DFT results

We ran r2SCAN on a (211)-oriented surface of Nb₆IrGa (space group Pm3̄) and found that its surface energy γ is 2.47 J/m2.
When a (0001)-oriented surface of K₅CuAs₂ (space group P6₃/mmc) is calculated with r²SCAN+rVV10, the surface energy γ is 0.27 J/m2.
When the (111) surface of MnMoN2 (space group Pbcm) is calculated with r2SCAN, the surface energy γ is 2.39 J/m2.
When a (311)-oriented surface of Li₂MgGe (space group F4̄3m) is calculated with r²SCAN+rVV10 (remark: perhaps lowered by a distortion), the surface energy γ is 0.86 J/m2.
When the (001) surface of LaBiOS2 (space group P4/nmm) is calculated with r²SCAN+D4, the surface energy γ is 0.26 J/m2.
We ran r2SCAN on a (100)-oriented surface of Ba₃MoN₄ (space group Pbca) and found that its surface energy γ is 0.60 J/m2.
We ran r²SCAN+rVV10 on a (0001)-oriented surface of brizziite (NaSbO₃) and found that its surface energy γ is 0.47 J/m2.
We ran r2SCAN on a (203̄)-oriented surface of Tl₄ThTe₄ (space group C2/m) and found that its surface energy γ is 0.11 J/m2.
We ran r²SCAN+rVV10 on a (101̄)-oriented surface of KNa₃Ga₄Te₆ (space group C2/m) and found that its surface energy γ is 0.37 J/m2.
When the (107) surface of Ta5W4 (space group I4/mmm) is calculated with r2SCAN, the surface energy γ is 3.16 J/m2.
When a (001)-oriented surface of PdGa₃(NO₂)₄(NO₃)₁₆ (space group C2) is calculated with r²SCAN+rVV10 (remark: perhaps lowered by a distortion), the surface energy γ is 0.20 J/m2.
When the (011) surface of RbMoSbO6 (space group Ima2) is calculated with r2SCAN, the surface energy γ is 0.68 J/m2.